{"compound": "elemental silicon (Si)", "system": "Ga(Si)-B(Si), charge -1, spin 1/2, about C3v symmetry, nucleus: Si with 3 Si at 2.34 to 2.37 Å and 1 Ga at 2.43 Å, 3.96 Å from the atom with the most spin, mean of 3 alike", "method": "PBEsol on HSE06 geometries", "remark": "probably depends on the cell's size; the isotropic part lacks core polarization", "isotropic ²⁹Si hyperfine coupling a [MHz]": -2.58, "axial ²⁹Si hyperfine coupling b (A∥ = a + 2b) [MHz]": -2.05}
{"compound": "amorphous InGaZnO4 capped with amorphous HfO2", "system": "O atom (bonded to 2 Ga at 1.84 to 1.88 Å and 1 In at 2.07 Å; 4.5 Å from the defect's centre; 4.3 Å into the amorphous InGaZnO4 from the interface) at an O vacancy (charge +2; 6.5 Å into the amorphous InGaZnO4 from the interface) in a stack", "method": "HSE06 ΔSCF", "remark": "atoms' shifts narrowly missed their lab check; one small model of the interface", "core-level O 1s binding-energy shift (relative to the mean line inside the amorphous InGaZnO4 without the defect) [eV]": 0.57}
{"compound": "decomposition of surface-bound CCOH to surface-bound CCO and hydrogen adatom on Ru(10-11)", "method": "harmonic transition-state theory on optB88-vdW//rev-vdW-DF2", "remark": "the same calculation in rev-vdW-DF2 missed its lab check on barriers", "log10 of the forward rate constant in s⁻¹ (200 °C)": 3.7, "log10 of the forward rate constant in s⁻¹ (300 °C)": 5.3, "log10 of the forward rate constant in s⁻¹ (400 °C)": 6.5, "log10 of the backward rate constant in s⁻¹ (300 °C, per site at unit coverages)": -2.3}
{"compound": "unsupported 6-cation-layer HfO2 (010) slab cleaved from the antipolar Pbca phase", "system": "orientation referred to a 10.0 Å × 5.2 Å × 5.0 Å cell, in-plane strain εxx = εyy = -1.5%, uncovered faces", "method": "r2SCAN+rVV10", "remark": "not checked against measurements", "surface energy (mean of both faces, relative to the equally strained crystal) [J/m2]": 2.31, "energy relative to the bulk monoclinic (P21/c) phase without strain [meV per cation]": 629.5, "energy of the equally strained crystal that it was cut from relative to the bulk monoclinic (P21/c) phase without strain [meV per cation]": 44.0, "magnitude of the difference between its faces' vacuum levels [eV]": 0.00}
{"compound": "4H-carborundum", "system": "W(Si), 4H polytype, charge -1, spin 3/2, on the hexagonal site of Si, about C3v symmetry, nucleus: C with 3 Si at 1.84 to 1.85 Å and 1 W at 2.09 Å, 2.09 Å from the atom with the most spin", "method": "r2SCAN on HSE06 geometries", "remark": "in a test radical the isotropic part was over 25% off the all-electron value", "isotropic ¹³C hyperfine coupling a [MHz]": -4.46, "axial ¹³C hyperfine coupling b (A∥ = a + 2b) [MHz]": 0.57}
{"compound": "non-crystalline InGaZnO4", "system": "O atom (bonded to 1 Ga and 3 Zn; 2.90 Å from the defect) at an O vacancy holding one H (charge -1; as H on metal; the missing O was bonded to 3 In and 1 Zn; nearest metals Zn at 1.7 Å, In at 2.0 Å, In at 2.3 Å, In at 2.3 Å and Zn at 3.0 Å)", "method": "r2SCAN meta-GGA", "remark": "such values missed their lab check; a learned potential made the glass; it may ionize in a larger cell; metals trap two of the electrons, and in HSE06 such forms are almost never as stable as charge +1", "quadrupole coupling C_Q of ¹⁷O [MHz]": 2.23, "field-gradient asymmetry η": 0.75}
{"compound": "isolated slab with 8 metal-atom layers built from bulk ferroelectric Pca21 Hf0.5Zr0.5O2 in the (101) orientation", "system": "in-plane cell relaxed, areas from the as-cut cell, no adsorbates, polar axis along [001], Hf and Zr on alternating planes, faces identified by the as-cut polarization", "method": "HSE06 on r2SCAN+rVV10 geometries", "remark": "not checked against measurements; the film left that phase as it relaxed, and what it became depends on the search", "excess energy per surface area (mean of both faces, relative to the crystal) [J/m²]": 1.046, "energy relative to the bulk monoclinic (P21/c) phase [meV per cation]": 366.9, "vacuum level at the polarization's positive face minus that at its negative face [eV]": 0.19}
{"compound": "cubic diindium trioxide", "system": "F(i), charge -1, atom: F with 4 In at 2.23 to 2.44 Å and 6 O at 2.45 to 2.55 Å, part of the defect", "method": "r2SCAN ΔSCF", "remark": "such values missed their lab check, which had only other elements", "core-level F 1s binding-energy shift (relative to F on O's site at charge +1) [eV]": -2.14, "initial-state part of the F 1s shift (relative to F on O's site at charge +1) [eV]": -2.32, "final-state (screening) part of the F 1s shift (relative to F on O's site at charge +1) [eV]": 0.18}
{"compound": "Cu", "space_group": "Fm-3m", "system": "free-standing 3.1 nm thick (111) film, 15 atomic layers, with 9 N atoms/nm² adsorbed in an ordered layer on the top face, 300 K, current along [1-21]", "method": "r2SCAN meta-GGA", "remark": "not checked against measurements; the adsorbed layer is unstable against desorbing as molecules", "ballistic conductance per width [G₀/nm]": 37.0, "ballistic conductance per cross-sectional area [×10¹⁵ S/m²]": 0.925, "ratio to the bulk's ballistic conductance per area": 0.820, "ratio to the bulk's conductivity (at the same constant relaxation time)": 0.624, "ratio to the clean film's ballistic conductance (along the same crystal direction)": 0.851}
{"compound": "amorphous SiO2 surface at a coverage of 4.1 OH per nm²", "system": "surface O atom (bonded to Si, and to S of the adsorbate; accepting an H bond from O; 0.9 Å below the adsorbate-free surface's top heavy atom) beside reacted SO2 (inserted into a surface Si-O bond), adsorbed at an areal density of 0.69/nm²", "method": "PBEsol ΔSCF on r2SCAN+rVV10 geometries", "remark": "its lab check passed, but had no case like this; one small patch, and a learned potential made the glass; the surface is metastable, as it has a lower form; other products may be lower", "core-level O 1s binding energy (from the vacuum level of the adsorbate-free surface, calibrated to one measured line) [eV]": 538.80, "core-level O 1s binding-energy shift (relative to the substrate's own line) [eV]": 0.64}
{"compound": "Ge(111)–H surface", "system": "loss peak (mostly the Ge-H stretch of GeH bonded to three Ge) in the infrared difference spectrum (after less before, reacting groups only, field normal to the surface, 20 cm-1 line width) of the step GeH3(g) + H* → GeH4(g) (at a surface Ge atom), 1.2 nm² per periodic cell", "method": "r2SCAN+rVV10", "remark": "the product may have lower forms", "harmonic wavenumber [cm-1]": 2044}
{"compound": "La_Hf in a stack of (010)-oriented m-HfO2 between (001)-oriented TiN electrodes with an O excess of 7.5 nm⁻²", "system": "within the monoclinic HfO2 layer, d = 3.0 Å from the electrode's outermost plane, interface 1, 7 O neighbours, 9.4×10¹³ cm^-2", "method": "HSE06 hybrid DFT", "remark": "one site in one model; includes another atom's leaving its site", "number of Bader electrons that the electrode gains from the defect": -0.65, "Bader charge of the La atom [e]": 2.21}